r2SCAN meta-GGA gives an O atom (bonded to 2 In and 2 Zn; 3.94 Å from the defect) at interstitial H (charge +1; as a hydroxyl; nearest metals Ga at 2.3 Å, In at 2.5 Å, In at 2.8 Å, In at 3.1 Å and Zn at 3.2 Å) in amorphous InGaZnO4 quenched at 3 K/ps (remark: not checked against measurements; a learned potential made the glass; without the cell's charged background, about 0.2 eV higher per unit of positive charge; with the core hole its sign may differ) an initial-state O 1s binding-energy shift (relative to its element's mean in the defect-free film) of 0.34 eV and an initial-state O 1s binding-energy shift (relative to the same atom without the defect) of 0.01 eV.